compound	space group	functional	result
Mg8Te3SSe4	R-3m	PET-OMAD-S (machine-learned potential)	C44 39.18 GPa; largest normal-mode wavenumber at the simulation cell's Brillouin-zone center 318.1 cm^-1; E_mix (ref. Mg₂SSe and Mg₂TeSe, both R3̄m) 25.95 meV per atom; Poisson's ratio (Hill) 0.239; polycrystalline longitudinal sound velocity 4.967 km s⁻¹; polycrystalline shear wave velocity 2.907 km s⁻¹
GaNi₂As	No. 31	PET-OMat-S (machine-learned potential)	E_f -0.32 eV atom⁻¹